Computed values

crystal & symmetry & method & result & measured \\
\hline
BiFeO$_8$Ta$_2$ & Cm, No. 8 & PBE+U & m$_h$* (harmonic average over directions) 1.971 m₀; max. atomic spin moment m$_s$ 4.224 μB & - \\
Mo & Im-3m & LDA & compression modulus 290 GPa & bulk modulus = 261 GPa (293 K) \\